DFT results

trigonal Mg6As3P (#164), temperature: 900, bands: hse06, doping: 19 / Boltzmann transport at a constant relaxation time (r2SCAN's bands fitted to HSE06's, with spin-orbit coupling) / Seebeck coefficient at 900 K and a hole concentration of 10¹⁹ cm⁻³ in the constant relaxation time approximation: 366 uV/K / conductivity mass of holes (p = 10¹⁹ cm⁻³, T = 900 K): 0.46 m0 / hole Fermi-surface complexity factor (carrier density 10¹⁹ cm⁻³, T = 900 K): 1.4 / maximum p-type power factor at 900 K (τ = 10 fs): 18.7 μW/(cm K²) / maximum p-type power factor along the best axis at 900 K (τ = 10 fs): 35.3 μW/(cm K²) / best-to-worst-axis S²σ ratio at 900 K, at the hole concentration that maximizes the best-axis S²σ: 3.5
Mg2GaSbTe2 (P3m1) / r2SCAN+rVV10 / density ρ: 4.32 g/cm3 / decomposition energy (negative if stable): 62 meV atom⁻¹ / cohesive energy of the solid: 3.10 eV atom⁻¹
anorpiment (As2S3) (P-1) / DFT (r2SCAN) / ion-clamped dielectric constant: 6.10; vs experiment: As2S3 (P21/c): electronic permittivity 7.5
orthorhombic Li2SiP2 (#43) / DFT (r2SCAN) / mean atomic volume: 17.4 Å3/atom